Calculated properties

Q: What does DFT-r2SCAN give for TmNi3Ga2 (P6/mmm) (remark: 4f moments left out)?
A: The total magnetic moment per atom is 0.00 μB per atom.

Task: estimate the r²SCAN+rVV10 result for PbZr$_2$O$_2$ (I4/mmm).
Answer: total magnetic moment per atom 0.00 μB per atom

Task: estimate the DFT-r2SCAN result for barium aluminate (Pnma).
Answer: total magnetic moment per atom 0.00 μB per atom

Task: estimate the DFT-r2SCAN result for Li$_3$Ag$_7$Sn$_2$ (I4/mmm).
Answer: total magnetic moment per atom 0.00 μB per atom

Task: estimate the DFT-r2SCAN result for DyP (Fm-3m) (remark: 4f moments left out).
Answer: total magnetic moment per atom 0.00 μB per atom

Q: What does DFT-r2SCAN give for WC-type zirconium monotelluride?
A: The total magnetic moment per atom is 0.00 μB per atom.

Q: What does DFT-HSE06 give for K2(H3PO4)(SeO4) (Pc)?
A: The total magnetic moment per atom is 0.00 μB per atom.

Q: What does DFT-r2SCAN give for Ba$_3$MgO (Pm$\bar{3}$m)?
A: The total magnetic moment per atom is 0.00 μB per atom.

Task: estimate the r²SCAN+U result for Ca3V2O8 (C2/m).
Answer: total magnetic moment per atom 0.00 μB per atom

Q: What does r²SCAN+rVV10 give for LiMnF6 (R-3)?
A: The total magnetic moment per atom is 0.25 μB per atom.

Q: What does r²SCAN+U give for Sr$_{16}$SnV$_7$O$_{32}$ (P$\bar{1}$)?
A: The total magnetic moment per atom is 0.00 μB per atom.

Task: estimate the DFT-r2SCAN result for Y$_3$In$_5$O$_{12}$ (Ia$\bar{3}$d).
Answer: total magnetic moment per atom 0.00 μB per atom